First-principles data

crystal	system	functional	remark	isotropic ⁹¹Zr HFCC [MHz]
baddeleyite (ZrO<sub>2</sub>)	La<sub>Zr</sub>, charge 0, spin 1/2, about C1 symmetry, nucleus: Zr with 7 O at 2.06 to 2.26 Å, 6.83 Å from the atom with the most spin	PBEsol on HSE06 geometries	a lower, rearranged state exists; the isotropic part is numerically unsure by about 3 MHz; the isotropic part lacks core polarization	-2.34